With DFT (r2SCAN), we obtain for KVO3 [Pbcm] an elastic tensor component C$_{11}$ of 41.6 GPa, an elastic tensor component C$_{12}$ of 25.0 GPa, an elastic tensor component C$_{13}$ of 22.5 GPa, an elastic tensor component C$_{22}$ of 49.5 GPa, an elastic tensor component C$_{23}$ of 17.3 GPa and an elastic tensor component C$_{33}$ of 76.1 GPa.